HgTl₂GeSe₄ [I-42m, tetragonal] by r2SCAN+rVV10 -> band centre from the valence band top (filled shells, Ge 4s) -9.73 eV, electrons per atom (filled shells, Ge 4p) 2.2, electrons per atom (filled shells, Se 4p) 4.5, band centre from the valence band top (filled shells, Se 4p) -2.49 eV
TaAg₂CsS₄ [Ama2, orthorhombic] by r2SCAN+rVV10 -> band centre from the valence band top (filled shells, S 3p) -2.64 eV
CrTl₂NaBr₆ [P2₁/c, monoclinic] by r2SCAN+U+rVV10 -> band centre from the valence band top (filled shells, Br 4p) -1.88 eV
UAg₃Ba₂S₆ [C2/m, monoclinic] by r2SCAN+rVV10 -> band centre from the valence band top (filled shells, U 5f) -0.93 eV, electrons per atom (filled shells, S 3p) 4.9, band centre from the valence band top (filled shells, S 3p) -2.51 eV
Cd3Ga2Te6 [C2] by r2SCAN+rVV10 -> band centre from the valence band top (filled shells, Te 5s) -10.92 eV, electrons per atom (filled shells, Te 5p) 4.6, band centre from the valence band top (filled shells, Te 5p) -2.23 eV
Mg₂CuLaSe₄ [Cmcm, orthorhombic] by DFT (r2SCAN) -> band centre from the valence band top (filled shells, Se 4p) -2.79 eV
TiNpNa₂S₄ [P2/m, monoclinic] by DFT (r2SCAN) -> band centre from the valence band top (filled shells, S 3p) -3.64 eV
AgLuTe₂ [P-42₁m, tetragonal] by r2SCAN+rVV10 -> band centre from the valence band top (filled shells, Te 5s) -11.29 eV, electrons per atom (filled shells, Te 5p) 4.6, band centre from the valence band top (filled shells, Te 5p) -2.81 eV
TiTeSe₄ [C2/m, monoclinic] by r2SCAN+rVV10 -> band centre from the valence band top (filled shells, Se 4p) -3.03 eV
ScPbCsTe₃ [P2₁/m, monoclinic] by r2SCAN+rVV10 -> band centre from the valence band top (filled shells, Sc 3d) -2.11 eV, electrons per atom (filled shells, Te 5s) 1.8, band centre from the valence band top (filled shells, Te 5s) -10.70 eV, electrons per atom (filled shells, Te 5p) 4.7, band centre from the valence band top (filled shells, Te 5p) -2.15 eV
NpCs₃Se₄ [Cmmm, orthorhombic] by r2SCAN+rVV10 -> band centre from the valence band top (filled shells, Se 4p) -1.40 eV
K3PbIn3Br8 [R-3m] by r2SCAN+rVV10 -> band centre from the valence band top (filled shells, In 5s) -2.14 eV, electrons per atom (filled shells, In 5p) 0.8, electrons per atom (filled shells, Br 4p) 5.5, band centre from the valence band top (filled shells, Br 4p) -2.08 eV